compound & space group & functional & remark & formation energy [eV atom⁻¹] \\
\hline
SnHfS4 & R3m & MACE-MPA-0 (machine-learned potential) & doubtful: it includes the strain energy of another functional's geometry & -0.74 \\
SnIn$_{3}$ & Pm-3m & PET-OMat-S (machine-learned potential) & - & 0.00 \\
WVC2 & Amm2 & LDA & doubtful: it includes the strain energy of another functional's geometry & -0.22 \\
Al$_{8}$NiZr$_{2}$ & P4/mmm & GGA-PBEsol & - & -0.49 \\
Zn$_{2}$ScY & P4/mmm & LDA & - & -0.38 \\
Al$_{2}$La$_{2}$S & R-3m & mBEEF & - & -1.26 \\
Zr2FeGe & P21/m & SevenNet-0 (machine-learned potential) & - & -0.55 \\
Ga$_{5}$PtSc$_{3}$ & P-62m & MS-B86bl & - & -0.85 \\
TiVIr2O8 & Immm & GGA-PBEsol & - & -1.79 \\
Cr$_{2}$YGeSi & I4mm & rMS-RPBEl & not the ground state; doubtful & -0.32 \\
RhAuTe$_{2}$ & R-3m & AM05 & - & -0.02 \\
MnMg3Se4 & P-42m & N12 & doubtful: it includes the strain energy of another functional's geometry & -0.79 \\